Task: estimate the r2SCAN+D4 result for Zr₃SeS (P4/nmm).
Answer: magnetic moment 0.0 μB/atom

Q: What does r2SCAN give for Na3Ge5SbO14 (P321)?
A: The magnetic moment is 0.0 μB/atom.

Q: What does r2SCAN give for Sc2Zr2N3 (C2/m)?
A: The magnetic moment is 0.0 μB/atom.

Q: What does r2SCAN give for Cr₂Pa₂O₁₁ (R3̄m)?
A: The magnetic moment is 0.0 μB/atom.

Task: estimate the r2SCAN+rVV10 result for KGe₅P₇ (P2/m).
Answer: magnetic moment 0.0 μB/atom

Q: What does r2SCAN give for MgNiPt₅Au₃ (C2/m)?
A: The magnetic moment is 0.0 μB/atom.

Q: What does r2SCAN give for Sc₄Nb₄F₂₇ (I4/mmm) (remark: the magnetic order is undecided)?
A: The magnetic moment is 0.0 μB/atom.

Q: What does r2SCAN give for Ba₃SrCaO(O₂)₄ (P4/nmm)?
A: The magnetic moment is 0.0 μB/atom.